{"compound": "Zr2WAu", "space_group": "Fm-3m", "method": "SCAN", "density of states N(E) averaged over approximately EF ± 0.2 eV [states/eV per atom]": 0.762, "⟨vF⟩ [10⁵ m/s]": 4.315}
{"compound": "CuNbAl2", "space_group": "P4/mmm", "method": "PBEsol", "volume per atom [Å³/atom]": 14.6}
{"compound": "MoIr3", "space_group": "P63/mmc", "system": "+2.4% equibiaxial strain in (11-20), other strain components zero", "method": "r2SCAN", "lowest optical phonon frequency at Γ (imaginary shown as negative) [cm⁻¹]": 90.04}
{"compound": "RbGaCl3", "space_group": "C2/m", "method": "r2SCAN", "ΔHf [eV per atom]": -1.73}
{"compound": "Mg5SSe4", "space_group": "R3m", "method": "r2SCAN-L", "orientationally averaged effective hole mass (harmonic average) [mₑ]": 0.744}
{"compound": "YPd2As2", "space_group": "P-3m1", "method": "r2SCAN", "calculated band-gap energy [eV]": 0.00}
{"compound": "CsCl-type ruthenium monosilicide", "space_group": "Pm-3m", "system": "applied [110]–[001] shear of +1.12%", "method": "PBEsol", "lowest optical phonon frequency at Γ (imaginary shown as negative) [cm⁻¹]": 225.7}
{"compound": "cubic tricopper nitride", "system": "+2.25% equibiaxial strain in (001), other strain components zero", "method": "HSE06", "lowest optical phonon frequency at Γ (imaginary shown as negative) [cm⁻¹]": 103.9}
{"compound": "PbB2HfS6", "space_group": "R-3", "method": "MACE-MPA-0 (machine-learned potential)", "remark": "without LO-TO splitting", "highest-frequency Γ mode without LO–TO splitting [cm⁻¹]": 691}
{"compound": "L21 ZrNi2Al", "method": "PBEsol", "volume per atom [Å³/atom]": 13.9}
{"compound": "GaAlBAs3", "space_group": "P3m1", "system": "(0001)-plane biaxial strain: +1.5%", "method": "r2SCAN", "unit-cell parameter a [Å]": 3.865, "cell length c [Å]": 9.409, "mass per unit volume [g cm⁻³]": 4.532, "average distance from each atom to its closest neighbor [Å]": 2.283, "smallest first-neighbour distance of arsenic [Å]": 2.079, "maximum distance from As to its first-shell neighbors [Å]": 2.443}
{"compound": "Pd3Ga2B", "space_group": "Pmm2", "method": "r2SCAN-L", "ΔHf [eV per atom]": -0.26}